Within HSE06, In2AlGaTe4 [C2] (remark: doubtful: it includes the strain energy of another functional's geometry) is found to have a formation energy of -0.36 eV/atom.